DFT results

Task: estimate the DFT-PBEsol result for AlN (+0.5% (10-10) biaxial strain).
Answer: electron effective mass m* 0.29 m_e

Q: What does LDA (VWN) give for hexagonal La2O2S (remark: doubtful)?
A: The electron effective mass m* is 0.96 m_e.

Q: What does rSCAN give for cubic Au2S (Pn-3m, no. 224) (under 1 GPa pressure)?
A: The electron effective mass m* is 0.21 m_e.

Task: estimate the PBEsol+D3(BJ) result for trigonal BeCdSSe (P3m1, no. 156).
Answer: electron effective mass m* 0.16 m_e

Q: What does DFT-PBE give for zinc-blende OZn (-1% (001) biaxial strain)?
A: The electron effective mass m* is 0.13 m_e.
Experimentally, unstrained OZn (wurtzite, P63mc) has an electron mass of 0.27 m_e.

Q: What does WC give for trigonal ordered ZnS0.5Te0.5 (P3m1, no. 156) (under 2 GPa pressure) (remark: doubtful: the gap is so narrow that the bands may be inverted)?
A: The electron effective mass m* is 0.13 m_e.

Q: What does GLLB-SC give for zinc-blende AsB (+3% (001) biaxial strain, out-of-plane dimension fixed)?
A: The electron effective mass m* is 0.30 m_e.

Q: What does DFT (LDA) give for rhombohedral LiS2Sc (R-3m, no. 166) (under 4 GPa pressure)?
A: The electron effective mass m* is 0.46 m_e.

Task: estimate the DFT-PBEsol result for LiI (Fm-3m) (remark: doubtful).
Answer: electron effective mass m* 0.57 m_e

Q: What does DFT-PBE give for tetragonal ordered CdS0.5Se0.5 (P-4m2, no. 115) (-1.6% (001) biaxial strain)?
A: The electron effective mass m* is 0.08 m_e.

Q: What does DFT (LDA) give for CaF2 (Fm-3m)?
A: The electron effective mass m* is 0.54 m_e.

Task: estimate the DFT-PBE result for rhombohedral C2CaO6Zn (R-3, no. 148).
Answer: electron effective mass m* 1.00 m_e

Q: What does DFT (LDA) give for zinc-blende SZn (F-43m, no. 216) (+3% (001) biaxial strain)?
A: The electron effective mass m* is 0.16 m_e.
In the lab, unstrained SZn (zincblende, F-43m) shows an electron mass of 0.3 m_e (298 K).

Task: estimate the DFT-PBEsol result for delafossite CuRhO2 (R-3m).
Answer: electron effective mass m* 0.53 m_e

Q: What does DFT (LDA) give for tetragonal Cd3STe2 (I-4m2, no. 119)?
A: The electron effective mass m* is 0.04 m_e.

Task: estimate the DFT (LDA) result for orthorhombic AlIn2P3 (Imm2, no. 44).
Answer: electron effective mass m* 0.11 m_e

Task: estimate the DFT-PBEsol result for trigonal BGaPSb (P3m1, no. 156).
Answer: electron effective mass m* 0.37 m_e

Q: What does DFT (LDA) give for ScGaAlN3 (P3m1)?
A: The electron effective mass m* is 0.45 m_e.

Q: What does DFT (LDA) give for CaO (under 4 GPa pressure)?
A: The electron effective mass m* is 0.52 m_e.
Experiment gives CaO (phase not stated) at ambient pressure an electron mass of 0.5 m_e (700 K, Hall mobility).

Q: What does WC give for tetragonal ordered Sc0.5In0.5N (P-4m2, no. 115)?
A: The electron effective mass m* is 0.27 m_e.

Q: What does DFT-PBE give for rhombohedral ordered Li2Se0.5S0.5 (R-3m, no. 166) (1:1 superlattice)?
A: The electron effective mass m* is 0.39 m_e.

Task: estimate the DFT-PBEsol result for InP (under uniaxial strain of +3% in the [001] direction).
Answer: electron effective mass m* 0.04 m_e
In the lab, unstrained InP (F-43m) shows an electron mass of 0.077 m_e (conductivity).

Q: What does DFT (r2SCAN) give for trigonal Ga2InP3 (P3m1, no. 156)?
A: The electron effective mass m* is 0.11 m_e.

Q: What does LDA (VWN) give for rutile O2Sn (+1.5% (001) biaxial strain)?
A: The electron effective mass m* is 0.17 m_e.
In experiments on unstrained O2Sn (P42/mnm), the electron mass is 0.3 m_e (density-of-states).